Computed values

With ωB97M-V//ωB97X-D3(BJ), we obtain for gaseous ZnEt(SiMe3) (name: ethyl(trimethylsilyl)zinc) (remark: not checked against measurements) an ionisation energy (vertical) of 8.03 eV and an adiabatic ionization potential of 7.48 eV.